First-principles data

Compound & System & Theory & Remark & Decimal logarithm of the equilibrium constant K at 25 °C \\
\hline
aqueous-phase ligand exchange between [Ge(H3SiO4)(OH)3] and H4SiO4 yielding [Ge(H3SiO4)2(OH)2] + H2O & ligand, in any protonation state: silicate & ωB97M-V/SMD//B3LYP-D4 with 12 explicit outer waters plus a DLPNO-CCSD(T) correction found without them & not checked against measurements, and ωB97M-V/SMD's mean absolute error on binding constants is 1.8 log units & -1.5 \\
the aqueous equilibrium [Ge(OH)6]²⁻ + C2H4O2 ⇌ [Ge(C2H3O2)(OH)5]²⁻ + H2O & ligand, in any protonation state: acetate & r2SCAN-D4/SMD//B3LYP-D4 with 12 explicit outer waters & not checked against measurements, and ωB97M-V/SMD's mean absolute error on binding constants is 1.8 log units & 3.9 \\